reaction Al(CH3CH(CH2)CH3)2(hfac)* → Al(CH3CH(CH2)CH3)(hfac)* + CH3CH(CH2)CH3* on Al/Cu-terminated θ-CuAl2(101), hfac: hexafluoroacetylacetonate
functional: harmonic transition-state theory on RPBE//rev-vdW-DF2
remark: the barrier may be far too high, as the top wasn't joined to the reactant; no saddle, as the path falls straight to the products; further bonds break past the saddle
log10(k<sub>rev</sub>/s⁻¹) at 300 °C, per site at unit coverages: 2.9
log10 of the fraction of gas-phase collisions with the surface that lead to reaction at 300 °C: -14.1

reaction Ni(CH3CH(CH3)NCHCHNC(CH3)CH3)(iPr-dad)* → Ni(iPr-dad)* + CH3CH(CH3)NCHCHNC(CH3)CH3* on Ni(111), iPr-dad: 1,4-diisopropyl-1,4-diazabutadiene
functional: harmonic transition-state theory on r2SCAN+rVV10//rev-vdW-DF2
remark: the same calculation in rev-vdW-DF2 missed its lab check on barriers; the saddle has no imaginary mode on a rigid slab; its magnetic state may differ from rev-vdW-DF2's; close to its periodic image, so may depend on the cell's size
log10(k<sub>rev</sub>/s⁻¹) at 300 °C, per site at unit coverages: 1.6

loss of one H atom from adsorbed CH<sub>3</sub>CH(CH<sub>3</sub>)CH(CH<sub>3</sub>)CH<sub>3</sub> to the Al/Ru-terminated RuAl(110) surface, leaving CH<sub>3</sub>CH(CH<sub>3</sub>)C(CH<sub>3</sub>)CH<sub>3</sub>* and H*
functional: harmonic transition-state theory on RPBE//rev-vdW-DF2
log10(k<sub>rev</sub>/s⁻¹) at 300 °C, per site at unit coverages: 8.7
log10 of the fraction of gas-phase collisions with the surface that lead to reaction at 300 °C: -16.2

HCOOH* → HCO* + OH* on Mo(321) precovered with 7.2 Cl atoms/nm², 1.11 nm² cell
functional: harmonic transition-state theory on optB88-vdW//rev-vdW-DF2
remark: the same calculation in rev-vdW-DF2 missed its lab check on clean surfaces' barriers
log10(k<sub>rev</sub>/s⁻¹) at 300 °C, per site at unit coverages: -4.5

surface reaction of adsorbed Si<sub>3</sub>H<sub>8</sub> with adsorbed Cl, giving adsorbed SiH<sub>3</sub>SiH<sub>2</sub>SiH<sub>2</sub> and HCl, on the mixed Ni/Si-terminated (010) face of NiSi with axes ordered b < a < c
functional: harmonic transition-state theory on optB88-vdW//rev-vdW-DF2
remark: the same calculation in rev-vdW-DF2 missed its lab check on barriers; an adsorbate has partly split
log10(k<sub>rev</sub>/s⁻¹) at 300 °C, per site at unit coverages: 6.4

reaction Rh(C2H4)2(acac)* → Rh(CH3C(O)CHC(CH2)O)(C2H4)2* + H* on Rh(111) precovered with 15.9 Si per nm², 1.57 nm² cell, acac: acetylacetonate
functional: harmonic transition-state theory on RPBE//rev-vdW-DF2
log10(k<sub>rev</sub>/s⁻¹) at 300 °C, per site at unit coverages: 0.0
log10 of the fraction of gas-phase collisions with the surface that lead to reaction at 300 °C: -27.6

surface reaction HCOOH(ad) → COOH(ad) + H(ad) on ethylbenzene-modified Ru(10-15) (1.8 molecules nm⁻²), 1.69 nm² cell, PhEt: ethylbenzene
functional: harmonic transition-state theory on rev-vdW-DF2
remark: this method missed its lab check on clean surfaces' barriers; the saddle is mainly another motion than the bond's breaking
log10(k<sub>rev</sub>/s⁻¹) at 300 °C, per site at unit coverages: 5.5

SiH<sub>2</sub>Cl<sub>2</sub>* → SiH<sub>2</sub>Cl* + Cl* (MnP-type RhSi(011), b < a < c, Si-terminated, precovered with 12.6 Si nm⁻²), 1.58 nm² cell
functional: harmonic transition-state theory on RPBE//rev-vdW-DF2
remark: the surface itself rearranges; the search may have missed a lower arrangement of the layer
log10(k<sub>rev</sub>/s⁻¹) at 300 °C, per site at unit coverages: -1.1

MoO* → Mo* + O* on Si-terminated Mo<sub>3</sub>Si(110) with 14.8 Si/nm² preadsorbed, 1.35 nm² cell
functional: harmonic transition-state theory on r2SCAN+rVV10//rev-vdW-DF2
remark: the same calculation in rev-vdW-DF2 missed its lab check on clean surfaces' barriers; the surface itself rearranges; the layer has a lower arrangement that the search missed; the barrier may be too high, as the path starts above the reactants' lowest state; the saddle has no imaginary mode on a rigid slab; a lower path, on which other bonds change too, may exist
log10(k<sub>rev</sub>/s⁻¹) at 300 °C, per site at unit coverages: 0.1

the reaction H2* → 2 H* on Al/Rh-terminated RhAl(110) precovered with 3.0 N(CH3)2 per nm², 1.01 nm² cell
functional: harmonic transition-state theory on RPBE//rev-vdW-DF2
log10(k<sub>rev</sub>/s⁻¹) at 300 °C, per site at unit coverages: 7.2
log10(s<sub>r</sub>) at 300 °C, with s<sub>r</sub> the reactive sticking coefficient without blocking by the layer: -0.6

the reaction Si3H8* → SiH3SiH2SiH2* + H* on Si-terminated C54-TiSi2(111) precovered with 5.9 I per nm², 1.36 nm² cell
functional: harmonic transition-state theory on optB88-vdW//rev-vdW-DF2
remark: the same calculation in rev-vdW-DF2 missed its lab check on clean surfaces' barriers; the surface itself rearranges; an adsorbed state may be short-lived; the layer has a lower arrangement that the search missed; the layer rearranges into a higher form than its reference, and a lower one may exist
log10(k<sub>rev</sub>/s⁻¹) at 300 °C, per site at unit coverages: 5.6

reaction Si<sub>3</sub>H<sub>8</sub>* → SiH<sub>3</sub>SiHSiH<sub>3</sub>* + H* on Si-terminated IrSi(011) (axes b < a < c) precovered with 8.9 Cl per nm², 1.57 nm² cell
functional: harmonic transition-state theory on rev-vdW-DF2
remark: this method missed its lab check on clean surfaces' barriers; the layer rearranges into a higher form than its reference, and a lower one may exist
log10(k<sub>rev</sub>/s⁻¹) at 300 °C, per site at unit coverages: 0.5

elementary step SiH<sub>3</sub>CH<sub>3</sub>* → SiH<sub>2</sub>CH<sub>3</sub>* + H* on TaSi<sub>2</sub>(10-12) (Si termination) with N(CH<sub>3</sub>)<sub>2</sub> pre-adsorbed at 3.9 per nm², 1.53 nm² cell
functional: harmonic transition-state theory on optB88-vdW//rev-vdW-DF2
remark: the same calculation in rev-vdW-DF2 missed its lab check on clean surfaces' barriers; the surface itself rearranges; the layer rearranges into a higher form than its reference, and a lower one may exist; getting through the layer probably has a higher barrier
log10(k<sub>rev</sub>/s⁻¹) at 300 °C, per site at unit coverages: 5.4
log10(s<sub>r</sub>) at 300 °C, with s<sub>r</sub> the reactive sticking coefficient without blocking by the layer: -2.8

reaction SiH<sub>4</sub>* + Cl* → SiH<sub>3</sub>* + HCl* on the Co/Si-terminated CoSi<sub>2</sub>(110) surface
functional: harmonic transition-state theory on rev-vdW-DF2
remark: this method missed its lab check on barriers; only an estimate, as no saddle converged; a reactant or product has no intact minimum
log10(k<sub>rev</sub>/s⁻¹) at 300 °C, per site at unit coverages: 7.9

reaction Ni(CH2CHCH2)(Cp)* → Ni(cyclo[CCHCHCHCH])(CH2CHCH2)* + H* on Al/Ni-terminated NiAl(110) precovered with 12.8 Al per nm², 0.94 nm² cell
functional: harmonic transition-state theory on RPBE//rev-vdW-DF2
remark: the surface itself rearranges; an adsorbate's ring lies on the surface, and has nearly left its metal; an adsorbed state may be short-lived; a lower path, on which other bonds change too, may exist
log10(k<sub>rev</sub>/s⁻¹) at 300 °C, per site at unit coverages: -5.9

reaction W(cyclo[CCHCHCHCHCH])* → W* + cyclo[CCHCHCHCHCH]* on Si-terminated tetragonal WSi2(112) precovered with 14.5 Si per nm², 1.24 nm² cell
functional: harmonic transition-state theory on RPBE//rev-vdW-DF2
remark: an adsorbed state may be short-lived; the surface itself rearranges; the layer rearranges into a lower form than its reference; the search may have missed a lower arrangement of the layer
log10(k<sub>rev</sub>/s⁻¹) at 300 °C, per site at unit coverages: 2.4